DFT results

Formula; Space group; Method; Remark; Formation energy [eV/atom]
HfSn3S4Se4; Pm, monoclinic; PET-OMat-S+D3(BJ) (machine-learned potential); -; -0.69
AsP3; Cm, monoclinic; rSCAN; doubtful: it includes the strain energy of another functional's geometry; 0.07